Calculated properties

Cu2 O2 Sr1 [I41/amd] was studied in HSE06, where its cell volume per atom equals 14.9 Å^3/atom.
Fe1 Mo1 Ta2 [P4/mmm] was studied in LDA, where its cell volume per atom equals 14.8 Å^3/atom.
Ti4CrWAl4 [P4/m] was studied in PET-OMat-S (machine-learned potential), where its cell volume per atom equals 16.3 Å^3/atom.
Ag2 As1 Ba1 Sb1 [I4mm] (superlattice with 1/1 periodicity) was studied in MACE-MPA-0 (machine-learned potential), where its cell volume per atom equals 25.9 Å^3/atom.
Al1 In1 K2 Sb2 [Cm] (superlattice with 3/3 periodicity) was studied in r²SCAN, where its cell volume per atom equals 34.8 Å^3/atom.
AgLaPt2Al2 [P-3m1] was studied in N12, where its cell volume per atom equals 18.9 Å^3/atom.
Within Stillinger-Weber (force field), Cd1 Hg1 S2 [Cm] is found to have a cell volume per atom of 25.0 Å^3/atom.
Nb5 Ru2 Ta5 [P2/m] (superlattice with 1/1 periodicity) was studied in PBEsol, where its cell volume per atom equals 16.8 Å^3/atom.
Within r²SCAN, Al2 Co2 Nb1 Ru2 Ta1 [P-4m2] (superlattice with 1/1 periodicity) is found to have a cell volume per atom of 14.0 Å^3/atom.
Hf1 O6 Pb2 Zr1 [Amm2] (superlattice with 2/2 periodicity) was studied in r²SCAN, where its cell volume per atom equals 14.4 Å^3/atom.
Within PBEsol, YLu [P-3m1] (4 + 4 superlattice) is found to have a cell volume per atom of 29.4 Å^3/atom.
Ag1 Au8 Pd1 Sr2 [P-6m2] (superlattice with 2/2 periodicity) was studied in PET-MAD-S 1.6 (machine-learned potential), where its cell volume per atom equals 21.2 Å^3/atom.